Calculated properties

| crystal | space group | theory | polycrystalline shear modulus in the Voigt-Reuss-Hill approximation [GPa] | polycrystalline Young's modulus (Hill) [GPa] | C11 [GPa] | C12 [GPa] | C13 [GPa] | C33 [GPa] |
|---|---|---|---|---|---|---|---|---|
| Hg₂GeTe₄ | #82 | PBEsol | 15.91 | 40.91 | 48.85 | 30.33 | 22.96 | 40.06 |
| Bi₃Nb₂Ta | #109 | PBEsol | 51.07 | 134.6 | 175.5 | 132.7 | 92.10 | 146.1 |